Si substituting for Co at the Σ3 (112)[1-10] symmetric tilt grain boundary in fluorite CoSi2, 0.96 at/nm² of solute / RPBE (remark: not checked against measurements) / most-stable-site segregation energy, bulk CoSi2 same-site reference, negative when bound: -0.46 eV